DFT results

| Formula | Symmetry | Method | V/N [Å³/atom] |
|---|---|---|---|
| Au2Mg3Ge4 | C2/m | MACE-MPA-0 (machine-learned potential) | 19.7 |